Simulation summary

formula; symmetry; case; theory; remark; result
CdBe4Se5; I-4m2; (100) surface, 3.7 Å film; PBEsol; -; electron affinity (EA) 3.03 eV
HfZrGe2O8; I-4m2; In substituting for Ge (site 1 of 2), 1 in 6; LDA; doubtful: it includes the strain energy of another functional's geometry; ΔE_sub 4.13 eV
WTaS3Se; P3m1; neutral Ta interstitial, 24-atom cell, from the pure elements; PBE; doubtful: it includes the strain energy of another functional's geometry; energy of formation -0.35 eV
ordered W₀.₂₅Mo₀.₇₅S₀.₇₅Se₁.₂₅; P3m1; As(Se) (site 3 of 5), 20% As doping; SCAN; doubtful; "total spin moment ms of the cell 0.455 Bohr magnetons; largest atomic spin magnetic moment 0.204 Bohr magnetons"